First-principles data

crystal, symmetry, method, result
CuCrGeS4, Imma, r2SCAN meta-GGA, CBM effective mass 0.72 mₑ
C₈H₄Cu₃IN₈, C2/m, r2SCAN+rVV10 shifted to the HSE06 gap, n∞ 2.08; ε∞ 4.32; optical constant n at 589 nm 2.17; long-wavelength refractive-index anisotropy 0.374; birefringence Δn at 589 nm 0.430; Abbe's number 15
Fr₂HF, I4₁/amd, r2SCAN+rVV10, electron mass m* in the basal (ab) plane 0.54 mₑ; conduction-band effective mass along c 1.0 mₑ
Ca2MnVO7, Cm, r2SCAN+U shifted to the HSE06 gap, n∞ 1.96; ε∞ 3.82; optical constant n at 589 nm 2.02; long-wavelength refractive-index anisotropy 0.106; birefringence Δn at 589 nm 0.114; Abbe's number 19
Ti6PdSb2, P-62m, r2SCAN meta-GGA, Re(ε) at 633 nm -1.4; ε2 at 633 nm 21
Y₂ScZrO, P4/mmm, r2SCAN meta-GGA, Y 4d orbital occupancy per atom 2.2; mean energy of the filled yttrium 4d states measured from the Fermi level -1.28 eV; Sc 3d orbital occupancy per atom 1.6; mean energy of the filled scandium 3d states measured from the Fermi level -0.79 eV; Zr 4d orbital occupancy per atom 2.9; mean energy of the filled zirconium 4d states measured from the Fermi level -1.41 eV
CsVF₆, R-3m, r2SCAN shifted to the HSE06 gap, n∞ 1.62; ε∞ 2.62; optical constant n at 589 nm 1.65; long-wavelength refractive-index anisotropy 0.003; birefringence Δn at 589 nm 0.003; Abbe's number 27
MnFeF₄, Pnc2, HSE06 hybrid DFT, calculated bandgap energy 3.49 eV